DFT results

At the HSE06 ΔSCF on r²SCAN geometries level, a Ga atom (neighbours O at 1.80, 1.81, 1.82 and 1.91 Å; nearest metal Ga at 2.81 Å; 2.28 Å from the defect) at an O vacancy (charge +2; the missing O was bonded to 1 In and 2 Ga; nearest metals Ga at 2.3 Å, Ga at 2.4 Å, In at 2.6 Å, Zn at 2.8 Å and Ga at 3.1 Å) in amorphous In-Ga-Zn-O (In:Ga:Zn = 2:3:1) (remark: not checked against measurements; a learned potential made the glass; includes a lasting rearrangement of the glass; without the cell's charged background, about 0.2 eV higher per unit of positive charge) shows a gallium 2p core-level binding energy minus its mean value in the film without defects of 0.01 eV.
At the RPBE//r²SCAN+rVV10 level, the reaction N-Zr(C5H5)(NMe2)2* + NH3 + NH3 → N-Zr(C5H5)(NH2)(NMe2)* + HNMe2 + NH3 (co-reactant's ligand exchange; following N-H* + ZrCp(NMe2)3 → N-Zr(C5H5)(NMe2)2* + HNMe2; the grafted Zr is bonded to one NH of the surface) on β-Si3N4(0001) with 6.0 NH2 and 6.0 NH per nm² (1.50 nm² cell) (remark: r2SCAN+rVV10 missed its lab check on barriers) shows an activation energy Ea measured from the adsorbed state of 0.79 eV, an energy of the transition state with respect to the infinitely separated reactants of 1.09 eV, a back-reaction barrier from the surface-bound products of 0.58 eV and an overall energy barrier including desorption (largest rise from any state to a subsequent one) of 1.09 eV.
According to r²SCAN+rVV10, free-standing monolayer 1T-PtSe2 with one Pt vacancy and one adsorbed Ga atom (adatom binding site reached from the lower side) (remark: this method missed its lab check) has a z (mid-plane of the sheet = 0) of -1.05 Å.
At the PBEsol on HSE06 geometries level, the Mn-Li pair (Mn_{Ga}–Li_{Ga}) in wurtzite GaN (charge state 0, S = 1, approximately Cs symmetry) shows a net spin magnetization summed over all Ga sites of 0.12 electrons, a net spin magnetization summed over all Li sites of 0.00 electrons, a net spin magnetization summed over all Mn sites of 1.75 electrons and a net spin magnetization summed over all N sites of 0.12 electrons.
According to HSE06-D3(BJ) on r²SCAN+rVV10 geometries, a bilayer of GaSe-type In2SSe (S-In-In-Se from the bottom) in AbbA CaaC stacking (sites labeled bottom to top, uppercase for anions and lowercase for cations) (remark: not checked against measurements; sensitive to the layer spacing, which this method didn't relax) has a ΔE vs. AbbA BccB stacking of 1.66 meV per unit cell.
At the r2SCAN level, an O atom (neighbours Ga at 1.84 Å (which has 4 O), In at 2.09 Å (4 O), In at 2.17 Å (5 O); 3.3 Å from the defect) at an O vacancy holding one H (charge 0; as H on metal; the missing O was bonded to 2 In, 1 Ga and 1 Zn; nearest metals In at 2.1 Å, Zn at 2.2 Å, In at 2.3 Å, Ga at 3.2 Å and Ga at 3.4 Å) in amorphous InGaZnO4 quenched at 270 K/ps (remark: a learned potential made the glass; it may ionize in a larger cell; this form is never the stable one in HSE06) shows an atomic s spin population ρs in the PAW sphere of 0.012 electrons and an atomic p spin population (PAW sphere) of 0.071 electrons.
At the BEEF-vdW on rev-vdW-DF2 geometries level, an ordered monolayer of the carboxylic acid C7H5F9O2 (R-COOH → RCOO* + ½ H2, R = 1H,1H,2H,2H-perfluorohexyl) on clean Ag(111) single-crystal surface (remark: not checked against measurements; a small difference, which magnifies errors) shows a differential reaction energy per molecule from 2.32 to 2.78 molecules/nm² (negative = favorable) of -1.0 eV and a differential reaction energy per molecule from 2.78 to 3.47 molecules/nm² (negative = favorable) of -0.7 eV.
According to B3LYP-D4/C-PCM with 12 explicit outer waters, [Mn(SO4)2(H2O)4]²⁻(aq) (octahedral, sextet, ligand bound by 2 sulfuryl O; ligand, in any protonation state: sulfate) has a mean Mn–O_sulfuryl distance of 2.155 Å, a mean Mn–O(aqua) distance of 2.252 Å, a number of H-bonds donated to outer-shell waters of 5 and a hydrogen-bond number NHB (donor: outer waters, acceptor: solute) of 12.
At the r2SCAN level, CdTe (space group F-43m) doped with 9.0×10²⁰ cm⁻³ Li occupying 6.25% of the Cd sublattice (periodically repeated neutral impurity, at the pure host's r2SCAN+rVV10 lattice constants, SOC not included) (remark: not checked against measurements) shows an Ω_cell × rms hole–dopant matrix element Mkk′ for k and k′ 0.68 Å⁻¹ apart at 0.19 eV from the band edge of 23 eV Å³.
At the HSE06 + transition-state theory with a kT/h prefactor level, a normal, non-defective Si-O bond near the interface of HfO2/SiO2 on silicon(110) (1.0 Å into the amorphous SiO2 from interface 1, the upper (110) face of Si against SiO2, total charge 0, reaction: among the atoms of Si-O + HF, a step that breaks O-H and F-H and forms O-H, Si-F, O-Hf and Si-F) (remark: one path at one site in one model; a more direct path may be much lower; an end point may not be fully relaxed; not checked against measurements) shows a log10 of the forward rate constant (s⁻¹) from the ZPE-corrected barrier at 125 °C of 2.0, a log10 of the forward rate constant (s⁻¹) from the ZPE-corrected barrier at 400 °C of 6.7, a log10 of the ZPE-corrected reverse rate constant in s⁻¹ at 125 °C of 9.1 and a log10 of the ZPE-corrected reverse rate constant in s⁻¹ at 400 °C of 10.9.
According to spin-polarized r²SCAN+rVV10 on geometries relaxed without spin, a short-circuited capacitor of tetragonal P4mm PbZr0.5Ti0.5O3(001) with VN(001) electrodes (17 cation planes thick, ending in PbO, ordered alloy, rock-salt VN strained to fit the film, abrupt single-domain model) (remark: the same calculation in r2SCAN+rVV10 missed its lab check; carriers spilled into the film in r2SCAN+rVV10, so barriers and fields reflect a pinned band edge, not the interface; includes any change in the interface's bonding) has a Φn(P away from electrode) − Φn(P toward electrode) of -0.68 eV.
According to HSE06 on r²SCAN geometries, a Ga atom (bonded to 4 O; 3.91 Å from the defect) at interstitial H (charge +1; as a hydroxyl; nearest metals Ga at 2.2 Å, Ga at 2.5 Å, In at 2.6 Å, Ga at 2.8 Å and Ga at 3.0 Å) in In-Ga-O in the amorphous phase (In:Ga at. ratio 1:5) (remark: such values missed their lab check; a learned potential made the glass) has a ⁷¹Ga C_Q of -23.1 MHz.
At the HSE06 level, the Nb-Mg pair (Nb_{Hf}–Mg_{Hf}) in monoclinic HfO2 (charge -2, spin 1/2, about C1 symmetry, nucleus: Nb with 7 O at 1.92 to 2.31 Å, part of the defect and with the most spin) (remark: not checked against measurements) shows an eQV_zz/h of the ⁹³Nb nucleus of 124 MHz and a η of 0.38.
According to PBEsol ΔSCF on r²SCAN+rVV10 geometries, a surface Zn atom (bonded to 2 S, and to O of the adsorbate; 0.4 Å below the adsorbate-free surface's top heavy atom; one of 2 alike) beside reacted O3 (split into 3 × O (on S and Zn)) on bare zinc-blende ZnS(110) (coverage 0.82 per nm²) (remark: its lab check passed, but had no case like this; other products may be lower) has a XPS chemical shift of Zn 2p3/2 from the substrate component of 0.05 eV.
According to RPBE, W (Pm-3n) (A15 structure, in shear on (001) along [010], other stresses relaxed) (remark: not checked against measurements) has an engineering shear strain γ at the ideal shear strength of 28 %.
According to HSEsol, the Ga-Ga pair (Ga_{Ge}–Ga_{Ge}) in rutile GeO2 (lowest-energy configuration for each charge state) (remark: not checked against measurements) has a relaxation volume in charge state 0 of 6.9 Å^3.